Simulation summary

Q: What does HSE06 give for MgLaGe2 (P4/mmm)?
A: The theoretical band gap is 0.00 eV.

Task: estimate the PET-OMat-S (machine-learned potential) result for In4N3As (P3m1) (remark: without LO-TO splitting).
Answer: top zone-centre optical mode 507 cm-1

Task: estimate the PET-OMAD-S+D3(BJ) (machine-learned potential) result for Ga2AsSb (P-4m2) (+1.5% biaxial strain in the (001) plane).
Answer: strain energy 2.727 meV atom⁻¹ and average in-plane stress (σ_xx + σ_yy)/2 (tensile > 0) 1.178 GPa

Q: What does r2SCAN+rVV10 give for FeZn2Cu (P4/mmm)?
A: The net magnetic moment μ is 0.65 μB per atom.

Task: estimate the HSE06 result for LiAgNb2O6 (R3).
Answer: theoretical band gap 3.81 eV

Task: estimate the HSE06 result for Sc2SbTe (P-6m2) (at the lattice parameters of Sc2SbSe).
Answer: D(E) averaged from about 0.2 eV below to about 0.2 eV above E_F 0.339 states/eV per atom and mean Fermi velocity ⟨v_F⟩ 5.769 10⁵ m/s

Task: estimate the r2SCAN+SOC result for PtPdSi4 (P4/mmm).
Answer: volume 16.0 A^3/atom

Q: What does WC give for Sr2ZnPbS4 (P2/m)?
A: The theoretical band gap is 1.37 eV.

Task: estimate the HSE06 result for Ca2CoO3 (Immm).
Answer: G_H 79.28 GPa, VRH Young's modulus 197.6 GPa, maximum local spin moment 0.934 Bohr magnetons, Hill-averaged Poisson ratio 0.246, longitudinal sound velocity v_l (polycrystalline) 7.473 km/s and v_t (polycrystal) 4.335 km/s

Q: What does HSE06 give for In2Al3As3P2 (R3m)?
A: The formation energy from the elements is -0.52 eV atom⁻¹.

Q: What does PBEsol give for Ta6CN2 (P312)?
A: The formation energy from the elements is -0.94 eV atom⁻¹.

Q: What does HSE06 give for Ca2Co4B4ON (Cmmm) (remark: without LO-TO splitting)?
A: The top zone-centre optical mode is 1149 cm-1.